First-principles data

Calculations on VLuS₄ in No. 141 with PBEsol yield an E_form of -1.17 eV atom⁻¹.
Calculations on ZrSSe in No. 8 with MACE-MPA-0 (machine-learned potential) (remark: doubtful: it includes the strain energy of another functional's geometry) yield an E_form of -1.43 eV atom⁻¹.
With MACE-MPA-0 (machine-learned potential), we obtain for B₃PN₂ in No. 36 an E_form of -0.42 eV atom⁻¹.
With PBE+D3, we obtain for ordered Mg₀.₈Zn₀.₂O in No. 12 (remark: doubtful: it includes the strain energy of another functional's geometry) an E_form of -2.56 eV atom⁻¹.
With LDA, we obtain for GaAlNP in P3m1 (remark: doubtful: it includes the strain energy of another functional's geometry) an E_form of -0.62 eV atom⁻¹.
Calculations on GaInNAs in No. 160 with PET-MAD-S 1.6 (machine-learned potential) yield an E_form of 0.10 eV atom⁻¹.
With r2SCAN+rVV10, we obtain for a nanosheet of SnNbS₂Se₂ in No. 8 (1 layer thick) (remark: doubtful: it includes the strain energy of another functional's geometry) an E_form of -0.66 eV atom⁻¹.
Calculations on ordered Ta₀.₅Nb₀.₅C in No. 166 with WC (remark: doubtful: it includes the strain energy of another functional's geometry) yield an E_form of -0.71 eV atom⁻¹.